Calculated properties

Crystal, Functional, Remark, Stretched Ti-Cl bond length in the TS geometry (bond breaking) [angstrom], Al···Cl distance in the TS geometry (bond making) [angstrom], "Transition-state imaginary-mode wavenumber with immobile slab atoms, sign dropped [cm⁻¹]", Transition-state net Bader charge of the adsorbate [e], E_ZPE(TS) − E_ZPE(IS) [eV]
elementary step Al(C2H5)3* + Ti(CH3)Cl3* → Al(C2H5)3Cl* + Ti(CH3)Cl2* on the Al-terminated (110) surface of γ-TiAl, rev-vdW-DF2, "the saddle is only one stage's, and another may be higher; DFT didn't follow the whole path", 3.43, 2.52, 49, -1.96, -0.04